Computed values

PBEsol predicts that B₅AlN₄As₂ in P3m1 has a K_0 of 199 GPa. MACE-MPA-0+D3(BJ) (machine-learned potential) predicts that MgCuP in F4̄3m has a K_0 of 96 GPa.